Computed values

1. V4AlC3 MAX phase (10-10): RPBE DFT (RPBE) adsorption energy for N* -1.06 eV
2. La9Sb5O5 (001) (P4/n): RPBE DFT (RPBE) adsorption energy for N* -0.09 eV
3. Y2HfCu4Ge4 (011) (Immm): RPBE DFT (RPBE) adsorption energy for N* 0.11 eV
4. U2PtAl3 (10-10) (P63/mmc): RPBE DFT (RPBE) adsorption energy for N* -1.60 eV
5. Tm4PtGe3 (001) (Pmm2): RPBE DFT (RPBE) adsorption energy for N* -0.58 eV
6. Cu15Si4 (I-43d), (111) surface: RPBE DFT (RPBE) adsorption energy for N* 0.79 eV
7. ThMn3Al2 (110) (Cmmm): RPBE DFT (RPBE) adsorption energy for N* -1.93 eV
8. PuAgIn (10-11) (P-6m2): RPBE DFT (RPBE) adsorption energy for N* -0.49 eV
9. Na15Ge4 (I-43d), (110) surface: RPBE (remark: relaxed again to a volume 9% larger than its try's) DFT (RPBE) adsorption energy for N* 0.25 eV
10. Ba4Ge2O (010) (P21/m): RPBE (remark: relaxed again to a volume 8% larger than its try's) DFT (RPBE) adsorption energy for N* -0.14 eV
11. Sc5PSe4 (I4/m), (001) surface: RPBE DFT (RPBE) adsorption energy for N* -0.07 eV
12. ZrNb5C5 (010) (C2/m): RPBE DFT (RPBE) adsorption energy for N* -1.94 eV